r²SCAN predicts that Ba2 N4 Rb1 Re1 [Pmn2$_1$] has a formation energy relative to the convex hull of 24 meV/atom, an E$_{coh}$ per atom of 4.80 eV/atom, a volumetric mass density of 6.10 g/cc and a ΔE$_f$ with SOC of -0.849 eV/atom.